DFT results

With r2SCAN meta-GGA, we obtain for K3NbF8 (P63mc) an electron occupation of the 3p subshell per potassium atom of 6.0, a centre of gravity of the occupied K 3p states with respect to the top of the valence band of -10.70 eV, an electron occupation of the 4d subshell per niobium atom of 2.1, a centre of gravity of the occupied Nb 4d states with respect to the top of the valence band of -5.42 eV, an electron occupation of the 2p subshell per fluorine atom of 5.6 and a centre of gravity of the occupied F 2p states with respect to the top of the valence band of -3.33 eV.